Simulation summary

Within r²SCAN+rVV10, Ca5Sb3F [I4/mcm] is found to have a field gradient Vzz (F) of 0.39 ×10²¹ V/m² and a field gradient's asymmetry (F) of 0.00. C13H15Cl2NO [P21] was studied in r²SCAN+rVV10, where its field gradient Vzz (O) equals -14.2 ×10²¹ V/m², its field gradient's asymmetry (O) equals 0.40, its quadrupole coupling size (O) equals 8.81 MHz, its highest NQR line (O) equals 2.57 MHz, its field gradient Vzz (N) equals -6.89 ×10²¹ V/m² and its field gradient's asymmetry (N) equals 0.27. Within r2SCAN, AgNbHf [P4/nmm] is found to have a field gradient Vzz (Hf) of 7.04 ×10²¹ V/m², a field gradient's asymmetry (Hf) of 0.00, a quadrupole coupling size (Hf) of 573 MHz, a highest NQR line (Hf) of 123 MHz, a field gradient Vzz (Nb) of 5.28 ×10²¹ V/m² and a field gradient's asymmetry (Nb) of 0.00. FeRh9Zn2 [P4/mmm] was studied in r2SCAN, where its field gradient Vzz (Fe) equals -0.30 ×10²¹ V/m², its field gradient's asymmetry (Fe) equals 0.00, its field gradient Vzz (Zn) equals 0.19 ×10²¹ V/m², its field gradient's asymmetry (Zn) equals 0.00, its quadrupole coupling size (Zn) equals 0.559 MHz and its highest NQR line (Zn) equals 0.168 MHz. Zn2Rh3V [Cmmm] was studied in r2SCAN, where its field gradient Vzz (V) equals 1.56 ×10²¹ V/m², its field gradient's asymmetry (V) equals 0.27, its quadrupole coupling size (V) equals 1.97 MHz and its highest NQR line (V) equals 0.418 MHz. Within r2SCAN, InSc3Se [P21/m] is found to have a field gradient Vzz (In) of -9.44 ×10²¹ V/m², a field gradient's asymmetry (In) of 0.54, a quadrupole coupling size (In) of 176 MHz, a highest NQR line (In) of 28.7 MHz, a field gradient Vzz (Se) of 2.30 ×10²¹ V/m² and a field gradient's asymmetry (Se) of 0.71. Within r2SCAN, LiSr2BeB3O8 [P21/c] is found to have a field gradient Vzz (Li) of 0.32 ×10²¹ V/m², a field gradient's asymmetry (Li) of 0.70, a quadrupole coupling size (Li) of 0.309 MHz, a highest NQR line (Li) of 0.166 MHz, a field gradient Vzz (Be) of -0.105 ×10²¹ V/m² and a field gradient's asymmetry (Be) of 0.83. Within r2SCAN, Cr4CdCuSe8 [F-43m] is found to have a field gradient Vzz (Cu) of 0.00 ×10²¹ V/m², a field gradient Vzz (Cd) of 0.00 ×10²¹ V/m², a field gradient Vzz (Cr) of -0.69 ×10²¹ V/m², a field gradient's asymmetry (Cr) of 0.00, a quadrupole coupling size (Cr) of 2.50 MHz and a highest NQR line (Cr) of 1.25 MHz.